First-principles data

HSE predicts that Cu2CdSiSe2Te2 in Fmm2 has a cell length a of 8.383 Å, a unit-cell edge length b of 8.503 Å and a lattice parameter c of 11.42 Å.